Ni₄IrCu (#12) by r2SCAN meta-GGA -> iridium site moment 0.64 μB, copper site moment 0.08 μB
SrCaMnRuO6 (P21) by r2SCAN+U -> manganese site moment 3.21 μB, ruthenium site moment -1.39 μB
AlV₄Se₈ (#216) by r2SCAN meta-GGA -> vanadium site moment 1.28 μB
Zr₃Fe₈Ga (#160) by r2SCAN meta-GGA -> gallium site moment -0.10 μB
Eu2Te4O11 (C2/c) by r2SCAN meta-GGA -> europium site moment 5.97 μB
CoAuSb₆ (#12) by r2SCAN+rVV10 -> cobalt site moment 0.57 μB, gold site moment 0.03 μB
BaAgZnF6 (C2) by r2SCAN meta-GGA -> silver site moment 0.58 μB
CrNiRh6 (P4/mmm) by r2SCAN meta-GGA -> chromium site moment -2.67 μB, nickel site moment 0.90 μB